Crystal  Case  Method  Average distance between the defect Si atom and 3 neighboring O atoms [Å]
monoclinic hafnium oxide  Si-Ta pair (Si_Hf–Ta_Hf), charge +1, C1 symmetry  RPBE at r²SCAN's lattice  1.681